Calculated properties

Co$_{3}$Si$_{2}$Ge$_{2}$ (Cm, No. 8) / PBEsol / formation energy per atom: -0.32 eV per atom
BaPt2CuGa4 (R-3m), (10-10) surface, 4.9 Å film / r2SCAN (remark: doubtful) / D(E) averaged from about 0.2 eV below to about 0.2 eV above E$_{F}$: 0.379 states/eV per atom
In2AlPSb2 (P3m1), neutral In vacancy (site 2 of 4), 48-atom cell / r2SCAN / mean outward relaxation of the nearest neighbours around the defect: -0.667 Å / largest displacement of a host atom: 2.434 Å
InAu2Bi (Pm), neutral Bi vacancy, 24-atom cell / HISS / D(E) averaged from about 0.4 eV below to about 0.4 eV above E$_{F}$: 0.334 states/eV per atom
Zr$_{3}$Ti$_{3}$GaSb$_{2}$ (P$\bar{6}$2m, No. 189) / r2SCAN / D(E) averaged from about 0.4 eV below to about 0.4 eV above E$_{F}$: 0.506 states/eV per atom
(11$\bar{2}$0)-oriented CoWP$_{2}$ surface (P6$_{3}$/mmc, No. 194), film thickness 4.9 Å / r2SCAN / E$_{vac}$ − E$_{F}$: 4.94 eV
(001)-oriented Au$_{5}$Zn$_{2}$Al$_{2}$ surface (C2/m, No. 12), film thickness 5.2 Å / HSE06 (remark: doubtful) / E$_{vac}$ − E$_{F}$: 4.59 eV
Ti$_{4}$Fe$_{3}$Ir (P4/mmm, No. 123) / r2SCAN (remark: doubtful) / calculated VBM–CBM gap: 0.00 eV
ZrPdAg (P6$_{3}$/mmc, No. 194) / PET-OMAD-S (machine-learned potential) (remark: without LO-TO splitting) / highest-frequency Γ mode without LO–TO splitting: 187 1/cm
TaZn$_{2}$Ga$_{4}$ (I4/mmm, No. 139) / r2SCAN+SOC / D(E) averaged from about 0.4 eV below to about 0.4 eV above E$_{F}$: 0.342 states/eV per atom
CuBS$_{2}$ (I$\bar{4}$2d, No. 122), B-site Co ($\mathrm{Co_{B}}$), substituted fraction x = 1/10 / HLE17 / total spin magnetic moment of the cell: 2.029 μ_B / largest single-site spin moment (m$_{max}$): 2.117 μ_B
Ta4Nb (I4/m) / PET-OMat-S (machine-learned potential) / K$_{0}$: 184 GPa